Calculated properties

Calculations on an S atom (bonded to 2 C, and to Co of the surface) of intact adsorbed thiophene on clean Co(0001) (1.19 nm⁻² coverage) with r²SCAN+rVV10 (remark: at best metastable, as a reacted form is lower) yield a bonded S–C distance of 1.79 Å, a length of the S-Co bond to the substrate of 2.25 Å and a z − z(top heavy atom of the adsorbate-free surface) of 2.3 Å.
With PBE0-D3(BJ)//ωB97X-D3(BJ), we obtain for the product complex of the gas-phase silylation Ni(tmeda)Cl2 + SiH4 → Ni(tmeda)(SiH3)Cl + HCl (triplet; tmeda: tetramethylethylenediamine) (remark: not checked against measurements) an enthalpy change from the free reactants at 298 K of 94.7 kJ/mol.
With PBEsol on r²SCAN geometries, we obtain for Re_Ti in a-Ti$_{42}$Si$_8$N$_{50}$ (averaged over sites) (remark: not checked against measurements; a learned potential made the glass; the electronic state varies in some hops; other atoms move most in some hops; sites were chosen for an easy hop of the host's atom) an E$_a$(vacancy hop) − E$_a$(Ti self-hop), from barrier difference minus vacancy binding of 0.42 eV.
Calculations on a Cl atom (bonded to Si; accepting 2 H bonds from O; one of 2 alike) of intact adsorbed SiH2Cl2 on AlN(0001), with OH on three in four of the top Al atoms and H2O on the rest (coverage 1.00 per nm²) with r²SCAN+rVV10 (remark: the slab has an unscreened polarization field; the surface is metastable, as it has a lower form; at best metastable, as a reacted form is lower; a bond of the surface opens) yield a bonded Cl–Si distance of 2.28 Å, a d$_{min}$(H···A) for H-bonds accepted from O of 2.13 Å and a z − z(top heavy atom of the adsorbate-free surface) of 2.4 Å.